[DFT-PBEsol] Cu2AgSn [P-6m2]: formation enthalpy = 0.2 eV per atom
[DFT (r2SCAN)] ZrSiC2 [R3m]: formation enthalpy = 0.3 eV per atom
[DFT-PBE] Mo2CSi [P-6m2]: formation enthalpy = -0.1 eV per atom
[MACE-MPA-0 (machine-learned potential)] HfTaCN [P3m1]: formation enthalpy = -1.1 eV per atom